First-principles data

With PBEsol, we obtain for ordered Ge0.5Sn0.5O2 [C2, No. 5] a Sn–neighbour distance averaged over the 4 closest atoms of 1.954 angstrom. Calculations on SnZn3O4 [Cm, No. 8] with r2SCAN yield a Sn–neighbour distance averaged over the 4 closest atoms of 2.380 angstrom. With PBEsol, we obtain for ordered ZnSn0.5Ge0.5N2 [Pc, No. 7] a Sn–neighbour distance averaged over the 4 closest atoms of 2.050 angstrom. With PBEsol, we obtain for Sn3Ge3N8 [Pm] a Sn–neighbour distance averaged over the 4 closest atoms of 2.023 angstrom. With PBEsol, we obtain for ordered MgSn0.25Ge0.25Si0.5N2 [P1, No. 1] a Sn–neighbour distance averaged over the 4 closest atoms of 2.047 angstrom. With PBE, we obtain for Ge2SnSiO8 [P1] a Sn–neighbour distance averaged over the 4 closest atoms of 1.963 angstrom. Calculations on Sn2PbGe8Si3 [Cm, No. 8] with PBE yield a Sn–neighbour distance averaged over the 4 closest atoms of 2.716 angstrom and a Pb–neighbour distance averaged over the 4 closest atoms of 2.826 angstrom. With PBE, we obtain for ordered ZnSn0.5Ge0.5O3 [Ima2, No. 46] a Sn–neighbour distance averaged over the 4 closest atoms of 1.960 angstrom. Calculations on ordered SnSi0.5Ge1.5N4 [Pm, No. 6] with PBEsol yield a Sn–neighbour distance averaged over the 4 closest atoms of 2.009 angstrom and a Si–neighbour distance averaged over the 4 closest atoms of 1.794 angstrom. Calculations on ordered Ge1.5Sn0.5SiN4 [P1, No. 1] with PBE yield a Sn–neighbour distance averaged over the 4 closest atoms of 2.002 angstrom. With PBE, we obtain for HfSnC2 [Cm, No. 8] a Sn–neighbour distance averaged over the 4 closest atoms of 2.208 angstrom and a Hf–neighbour distance averaged over the 4 closest atoms of 2.182 angstrom. Calculations on ordered HfSn0.5Si0.5O4 [Pmm2, No. 25] with PBE yield a Sn–neighbour distance averaged over the 4 closest atoms of 1.938 angstrom.